Computed values

crystal; space group; functional; result
C19H15N3; P-1, no. 2; r2SCAN+rVV10; "m*_DOS (electrons) 13 m0; effective conduction band density of states (300 K) 1.2e+21 cm⁻³; energy separation to the next conduction band 0.19 eV; hole effective mass mh* 9.4 m0; hole DOS effective mass 5.9 m0; hole effective density of states (Nv) at 300 K 3.6e+20 cm⁻³"
RbMnNpO6; P312, no. 149; r²SCAN; "m*_DOS (electrons) 19 m0; effective conduction band density of states (300 K) 2.1e+21 cm⁻³; ΔE to next CB (same spin) 0.03 eV; hole effective mass mh* 7.3 m0; hole DOS effective mass 12 m0; hole effective density of states (Nv) at 300 K 1e+21 cm⁻³"
SrMnPoO6; P312; r²SCAN; "m*_DOS (electrons) 1.1 m0; effective conduction band density of states (300 K) 2.7e+19 cm⁻³; ΔE to next CB (same spin) 0.57 eV; hole effective mass mh* 16 m0; hole DOS effective mass 10 m0; hole effective density of states (Nv) at 300 K 8.2e+20 cm⁻³"
Li2CaSnF8; I-4, no. 82; r²SCAN; "m*_DOS (electrons) 0.90 m0; effective conduction band density of states (300 K) 2.2e+19 cm⁻³; energy separation to the next conduction band 4.10 eV; hole effective mass mh* 8.5 m0; hole DOS effective mass 19 m0; hole effective density of states (Nv) at 300 K 2.1e+21 cm⁻³"
KBa4Ti5O14F; P4/mmm; r²SCAN; "m*_DOS (electrons) 1.5 m0; effective conduction band density of states (300 K) 4.7e+19 cm⁻³; energy separation to the next conduction band 0.00 eV; hole effective mass mh* 1.7 m0; hole DOS effective mass 2.4 m0; hole effective density of states (Nv) at 300 K 9.3e+19 cm⁻³"
Mg3AsN; P4/mbm, no. 127; r²SCAN; "m*_DOS (electrons) 0.64 m0; effective conduction band density of states (300 K) 1.3e+19 cm⁻³; energy separation to the next conduction band 0.00 eV; hole effective mass mh* 0.56 m0; hole DOS effective mass 0.97 m0; hole effective density of states (Nv) at 300 K 2.4e+19 cm⁻³"
Ba2PuHfO6; R-3, no. 148; r²SCAN; "m*_DOS (electrons) 28 m0; effective conduction band density of states (300 K) 3.8e+21 cm⁻³; ΔE to next CB (same spin) 0.00 eV; hole DOS effective mass 37 m0; hole effective density of states (Nv) at 300 K 5.7e+21 cm⁻³; spacing between the uppermost valence band and the next one of like spin 0.18 eV"
KAgCoCl5; C2/c, no. 15; r2SCAN+U+rVV10; "m*_DOS (electrons) 7.1 m0; effective conduction band density of states (300 K) 4.7e+20 cm⁻³; ΔE to next CB (same spin) 0.00 eV; hole effective mass mh* 4.0 m0; hole DOS effective mass 8.0 m0; hole effective density of states (Nv) at 300 K 5.7e+20 cm⁻³"
MgCoSi2O6; C2/c, no. 15; r2SCAN+U; "m*_DOS (electrons) 26 m0; effective conduction band density of states (300 K) 3.3e+21 cm⁻³; ΔE to next CB (same spin) 0.00 eV; hole effective mass mh* 12 m0; hole DOS effective mass 10 m0; hole effective density of states (Nv) at 300 K 8e+20 cm⁻³"
CsSmMnSe3; Cmcm, no. 63; r2SCAN+rVV10; "m*_DOS (electrons) 3.2 m0; effective conduction band density of states (300 K) 1.4e+20 cm⁻³; ΔE to next CB (same spin) 0.04 eV; hole effective mass mh* 3.7 m0; hole DOS effective mass 6.5 m0; hole effective density of states (Nv) at 300 K 4.1e+20 cm⁻³"
Mg2PdO4; Imma, no. 74; r²SCAN; "m*_DOS (electrons) 2.1 m0; effective conduction band density of states (300 K) 7.6e+19 cm⁻³; energy separation to the next conduction band 0.00 eV; hole effective mass mh* 1.9 m0; hole DOS effective mass 2.4 m0; hole effective density of states (Nv) at 300 K 9.6e+19 cm⁻³"
MgO; R-3m; r²SCAN; "m*_DOS (electrons) 0.49 m0; effective conduction band density of states (300 K) 8.7e+18 cm⁻³; energy separation to the next conduction band 0.56 eV; hole effective mass mh* 2.5 m0; hole DOS effective mass 6.7 m0; hole effective density of states (Nv) at 300 K 4.3e+20 cm⁻³"
Mn2PaNbO8; P1, no. 1; r2SCAN+U; "m*_DOS (electrons) 1.9 m0; effective conduction band density of states (300 K) 6.4e+19 cm⁻³; ΔE to next CB (same spin) 0.94 eV; separation between the spin-up and spin-down conduction band minima 0.26 eV; hole effective mass mh* 3.3 m0; hole DOS effective mass 4.5 m0"
BaCrO4; P21/c; r²SCAN; "m*_DOS (electrons) 12 m0; effective conduction band density of states (300 K) 1.1e+21 cm⁻³; energy separation to the next conduction band 0.00 eV; hole effective mass mh* 6.7 m0; hole DOS effective mass 5.7 m0; hole effective density of states (Nv) at 300 K 3.4e+20 cm⁻³"
Pb2(CN2)Cl2; C2/m, no. 12; r²SCAN; "m*_DOS (electrons) 0.86 m0; effective conduction band density of states (300 K) 2e+19 cm⁻³; energy separation to the next conduction band 0.84 eV; hole effective mass mh* 0.70 m0; hole DOS effective mass 0.94 m0; hole effective density of states (Nv) at 300 K 2.3e+19 cm⁻³"
Tl4HgF4; I4/m; r2SCAN+rVV10; "m*_DOS (electrons) 1.2 m0; effective conduction band density of states (300 K) 3.2e+19 cm⁻³; energy separation to the next conduction band 0.96 eV; hole effective mass mh* 0.89 m0; hole DOS effective mass 1.6 m0; hole effective density of states (Nv) at 300 K 5.3e+19 cm⁻³"